Simulation summary

Formula, Symmetry, System, Theory, Result
DyYbMg6, "P4/mmm, #123", -, r2SCAN, "fully quasi-harmonic mean linear thermal expansivity at T = 300 K computed with r2SCAN 20.9 ×10⁻⁶ K⁻¹; r²SCAN fraction of the positive part of CTE(300 K) compensated by modes with γ_i < 0 0.00 %; tensile modulus × squared mean CLTE (300 K, r2SCAN) 24.6 J/(m³ K²)"
Cs2Zn3Te4, "Ibam, #72", (123) facet, r2SCAN, surface energy σ 0.21 J m-2
AlNbO3, "Pca21, #29", -, r2SCAN, E_f -2.91 eV per atom
LiGaTi2O6, "R3, #146", -, "r²SCANh, of the electrons alone, at long wavelengths", birefringence magnitude 0.106; refractive index 2.197
Sn16O31, "Fmm2, #42", (111) facet, r2SCAN, surface energy σ 1.49 J m-2
Na2Mg2N, R-3m, -, r2SCAN, magnetic moment 0.00 μ_B/atom
Ag3Cd3Ga11Te20, "R3, #146", -, r²SCAN+rVV10, magnetic moment 0.00 μ_B/atom
TaV3O6, "R3, #146", -, r²SCAN+U+rVV10, K_0 194 GPa
antiperovskite Sr3SbN, Pm-3m, -, r2SCAN, magnetic moment 0.00 μ_B/atom
Ca9Hg11O20, "P-1, #2", "gap: HSE06, wavelength: 589, thickness: 500", "r²SCAN with independent particles and HSE06's gap, at long wavelengths", zero-frequency IPA refractive index n(0) 1.81; Δn(ω→0) in the IPA 0.135
Pa2NiB10, Pbam, -, r2SCAN, D_calc 8.35 g/cm3; E_compound − E_competing phases -12 meV atom⁻¹; atomization energy per atom 6.63 eV per atom; D(E_F) 0.42 per eV per atom
TaMnCo4, "P3m1, #156", -, r2SCAN, K_0 191 GPa
Sc3B4O, "Imm2, #44", -, r2SCAN, "300 K resistivity of 8-nm-wide square nanowires from r2SCAN, corrected for spin-orbit interaction where applicable 22.7 micro-ohm cm; r2SCAN Drude scattering time τ of electrons at 300 K, including any SOC correction 17.7 fs; phonon contribution to the resistivity at 77 K from Ziman's formula with the r2SCAN functional and any spin-orbit coupling (SOC) correction 1.36 micro-ohm cm; plasma frequency (r2SCAN, with any SOC correction) 3.46 eV; temperature coefficient of the phonon-limited resistivity at 300 K 0.477 % per K; r2SCAN electrical resistivity anisotropy ratio (max/min, including any SOC correction) 39.99"
Li5Ge3, "P63/mcm, #193", -, "r²SCAN, from the optical spectrum", conduction-electron plasma energy 3.20 eV
La5AuTe4, "I4/mmm, #139", spin-orbit: if heavy, "Ziman's formula (on r²SCAN's electron-phonon coupling, with PBEsol's spin-orbit correction)", r2SCAN phonon-limited temperature coefficient of resistivity α at 300 K with any correction for spin-orbit coupling 0.340 % per K
Tl2Mo4O13, R3, -, r²SCAN+U, volume 16.8 Å3/atom